At the r²SCAN+rVV10 level, wurtzite GaN co-doped with Ca (8.33% of cation sites) and Hf (8.33% of cation sites) ((0001) film at 0% biaxial strain, one quasi-random Ga40Ca4Hf4N48 cell) shows a crystal density of 6.231 g/cc, an effective polar phonon frequency perpendicular to c of 525 cm^-1 and an effective polar phonon frequency for E ∥ c of 475 cm^-1. According to r²SCAN+rVV10, w-AlN:Sc with Sc at 25% of cation sites ((0001) film at -3% biaxial strain, one quasi-random Al36Sc12N48 cell) has a crystal density of 3.477 g/cc, an effective polar phonon frequency perpendicular to c of 657 cm^-1 and an effective polar phonon frequency for E ∥ c of 578 cm^-1. At the r²SCAN+rVV10 level, tetragonal (P42/nmc) ZrO2 with Co on 9.38% of the cation sites and compensating vacancies on 4.69% of the O sites (stress-free, one quasi-random Zr29Co3O61 cell) shows a crystal density of 5.953 g/cc and an effective infrared-active mode frequency of 252 cm^-1. At the r²SCAN+rVV10 level, Ba-substituted polar orthorhombic ZrO₂ with Ba on 3.12% of cation sites and 1.56% of the O sites vacant to compensate it ((001) film at +1% biaxial strain, one quasi-random Zr31BaO63 cell) shows a crystal density of 5.942 g/cc and an effective infrared-active mode frequency of 289 cm^-1.